Simulation summary

rev-vdW-DF2//r2SCAN+rVV10 gives the reaction O-GaEt2* + H2 → O-GaHEt* + C2H6 (co-reactant's ligand exchange; following O-H* + GaEt3 → O-GaEt2* + C2H6; the grafted Ga is bonded to one O and one OH of the surface) on α-cristobalite SiO$_{2}$(101) with a single-silanol density of 4.9 nm⁻² (lateral cell size 1.63 nm²) (remark: r2SCAN+rVV10 missed its lab check on barriers) an activation barrier (from the adsorbed state) of 1.84 eV, a transition-state energy (relative to the separated reactants) of 1.76 eV, a reverse barrier (from the adsorbed products) of 2.33 eV and an overall barrier (largest rise from any state to a later one, desorption included) of 1.84 eV. harmonic transition-state theory on r2SCAN+rVV10//rev-vdW-DF2 predicts that the reaction CH4* → CH3* + H* on Si-terminated C54-TiSi2(111) precovered with 10.3 CH3 per nm² (lateral cell area: 1.36 nm²) (remark: the same calculation in rev-vdW-DF2 missed its lab check on clean surfaces' barriers; the layer has a lower arrangement that the search missed; the barrier may be too high, as the path starts above the reactants' lowest state; the surface itself rearranges; counts from the reactant's rearranged layer; the top may be too high, as its layer is in a higher form than the reactant's; may include a further rebuilding of the surface) has a log10 of the reaction probability per collision from the gas (300 °C, if the layer doesn't block it) of -30.5.